{"formula": "RbCrVCl₆", "case": "(112̄0)-cut slab, approximately 9 Å thick, with I on the outermost Cl sites", "xc": "r²SCAN", "maximum spin magnetic moment on a single atom [μ_B]": 3.561}